Q: What does r2SCAN meta-GGA give for Mg2ZrPd (Cmcm)?
A: The theoretical energy band gap is 0.00 eV.

Task: estimate the r2SCAN meta-GGA result for rhombohedral AgAuF2 (silver gold fluoride) (R-3m).
Answer: theoretical energy band gap 0.00 eV

Q: What does HSE06 hybrid DFT give for Cs2ScPuBr6 (Fm-3m)?
A: The theoretical energy band gap is 0.97 eV.

Task: estimate the HSE06 hybrid DFT result for tetragonal SrZnCl4 (strontium zinc chloride) (I4_1/a).
Answer: theoretical energy band gap 6.06 eV

Task: estimate the r2SCAN meta-GGA result for orthorhombic Bi2Ba6Te3O18 (Immm).
Answer: theoretical energy band gap 2.60 eV

Q: What does HSE06 hybrid DFT give for monoclinic Sc2NiSi2 (scandium nickel silicide) (C2/m)?
A: The theoretical energy band gap is 0.00 eV.

Q: What does HSE06 hybrid DFT give for monoclinic AgNbCl6 (silver niobium chloride) (C2/m)?
A: The theoretical energy band gap is 2.22 eV.

Q: What does GW (G₀W₀@r²SCAN) give for SrCa4O5 (C2/m)?
A: The theoretical energy band gap is 6.29 eV.